First-principles data

compound, space group, case, functional, remark, result
3C-carborundum, "F-43m, cubic", "Ni_C, electrically neutral", DFT (PBEsol), "from a small supercell, whose images affect the defect strongly; the force constants are rough", force constant k of the Ni–Si stretch (2 nearest Si atoms) 15.4 eV/Å²; Ni–Si bond-stretching force constant k (3rd–4th closest Si atoms) 11.5 eV/Å²
"ZrF4 (β polymorph), (-111) surface", -, "reaction Zr* + 4 F* + 3 SiBr4(g) → Zr vacancy + ZrFBr3(g) + 3 SiFBr3(g) at a top Zr atom (originally bonded to 6 F), simulation cell with a 1.80 nm² cross-section parallel to the surface", RPBE//r2SCAN+rVV10, r2SCAN+rVV10 missed its lab check on which materials etch, energy change of the overall reaction per etched atom -0.14 eV
gas-phase reaction Ti(tBu)4 → Ti(tBu)3 + tBu, -, -, r2SCAN-D4//PBE0-D3(BJ), -, "bond dissociation enthalpy, ΔH_298 188.0 kJ mol⁻¹"
BaPb, "Cmcm, orthorhombic", "crystal structure from r2SCAN, cell edges c, a, b in order of increasing length", HSE06 hybrid DFT, -, ballistic conductance per unit area across the (001) plane 0.155 ×10¹⁵ S/m²; ballistic conductance per unit area across the (100) plane 0.122 ×10¹⁵ S/m²; ballistic conductance per unit area across the (010) plane 0.0594 ×10¹⁵ S/m²; ballistic conductance per unit area across the (110) plane 0.117 ×10¹⁵ S/m²; ballistic conductance per unit area across the (101) plane 0.148 ×10¹⁵ S/m²; ballistic conductance per unit area across the (011) plane 0.146 ×10¹⁵ S/m²
SF6 + bare siloxane-terminated α-quartz SiO2(0001) system, -, "adsorbed as the whole molecule, 0.70 per square nanometre", r2SCAN+rVV10, -, "E_def,surf 0.00 eV; molecular deformation energy on adsorption 0.00 eV; interaction energy of adsorbate and substrate frozen in their adsorbed geometries -0.24 eV; adsorption energy contribution from nonlocal vdW correlation -0.18 eV"
bare Mo(110), -, "reaction [C2H5O]* + MoO2Cl2 → Cl* + [C2H5O]MoO2Cl* at a full inhibitor layer of ethanol (bound by EtOH → C2H5O* + ½ H2; 5.9 per nm²), 1.54 nm² cell", optB88-vdW//r2SCAN+rVV10, not checked against measurements; other bonds change too; the separated products may be too high, reaction energy from the separated reactants to the separated products -0.45 eV
solid Zr(C13H14Si)(NMe2)2 (C13H14Si has SMILES c1c[cH-]c([Si]2(c3cc[cH-]c3)CCC2)c1), -, "crystalline molecular solid, P-1 symmetry, primitive-cell Z = 2", rev-vdW-DF2, -, density 1.480 g/cm3
"Si(100)-(2×1) with two H per dimer, one on each dimer atom", -, "reaction Si-H* + SiH2I2 → Si-I* + SiH3I, 10 Pa gas pressure, 1.18 nm² cell", transition-state theory on optB88-vdW//r2SCAN+rVV10, r2SCAN+rVV10 missed its lab check on sticking probabilities, "activation energy for reaction out of the adsorbed state from the Arrhenius equation at 250 °C 1.32 eV; log10 of the first-order rate constant for reaction of the adsorbed species, in s⁻¹, at 250 °C 0.4; log10(k_rev/s⁻¹) at 250 °C -1.8; log10 of the reactive sticking probability at 250 °C -12.7"